monoclinic AuPO4 (gold(III) phosphate) (C2/c), (110) surface, outermost layer a half-occupied layer of Au, subsurface 2 O | DFT-r2SCAN | work function 8.14 eV
monoclinic CaCo3(P2O7)2(10-1) slab (P21/c), outermost layer a half-occupied layer of O, subsurface Co, O (out of PO), O, P (out of PO), a half-occupied layer of O and O, from the bulk band edges | r2SCAN+U | electron affinity 3.57 eV
AgAsS (Pnma), (101) surface, ending in S over Ag | DFT-r2SCAN | outer atoms move out from slab middle (S) 0.19 Å
CaF2 (Fm-3m), Ag migration by the interstitial mechanism, fluorite-type, charge 0, unpaired electrons: 1 | DFT-HSE06 | migration barrier (in all three dimensions) 0.98 eV
α-quartz SiO2 (P3221), B on Si's site next to interstitial Cu | DFT-HSE06 (remark: the host may rearrange around B_Si–Cu_i(-2); the host may rearrange around Cu_i(-1)) | binding energy (positive if they attract) (Fermi level at the conduction band's bottom) 0.03 eV
orthorhombic CaScO(BO3) (Pnma), (210) surface, outermost layer 3 O, subsurface OB, from the bulk band edges | DFT-HSE06 | electron affinity 0.66 eV
tetragonal TiSn2O4 (P42/mbc), Sn-site vacancy (VSn), growth conditions giving the lowest defect formation energy | r2SCAN with HSE06 band edges (remark: further charges may be stable) | formation energy with Fermi level in mid gap 1.33 eV
alpha-alumina (R-3c), Hf–N complex (HfAl–NO) | DFT-HSE06 | net spin moment (charge +2) 0 μB | net spin moment (charge +1) 1 μB | net spin moment (charge 0) 0 μB | net spin moment (charge -1) 1 μB | net spin moment (charge -2) 0 μB
tetragonal Ti3Co5B2(110) slab (P4/mbm), outermost layer a half-occupied layer of Ti, subsurface TiCo2 | DFT-r2SCAN | work function 3.74 eV
orthorhombic In2O3 (indium oxide) (Pbcn), Zr-on-In substitution (ZrIn), growth conditions giving the lowest defect formation energy | r2SCAN with HSE06 band edges (remark: Its formation energy is below zero at every Fermi level, so either the crystal takes up this defect in bulk, or a competing phase that would limit it isn't listed) | formation energy with Fermi level in mid gap -1.45 eV
monoclinic CaInF5 (C2/c), F-site vacancy (VF), Wyckoff position 8f (0.24, 0.03, 0.63) | r2SCAN with HSE06 band edges (remark: further charges may be stable) | emission width at 300 K (hole capture at charge 0) 0.90 eV
orthorhombic BaMn3(PO4)3(011) slab (Imma), outermost layer a half-occupied layer of MnO4, subsurface 2 Mn, from the bulk band edges | DFT-r2SCAN | ionization energy 5.59 eV